First-principles data

With r2SCAN, we obtain for AlGaAg2O4 (P-3m1) a shear modulus μ of 55 GPa and a Young's modulus E of 148 GPa.